First-principles data

| formula | symmetry | system | method | result |
|---|---|---|---|---|
| rhombohedral ordered Ge$_{0.4}$Si$_{0.6}$ | R3m | shear strain of +1.2% between the [11-20] and [0001] directions | PBE | energy difference ΔE with respect to the unstrained lattice 0.506 meV/atom; tangential stress 0.625 GPa |
| orthorhombic TaRuRhCo | Pmmm | +3% axial strain in the [010] direction | PBE | atomic volume 14.1 A^3/atom |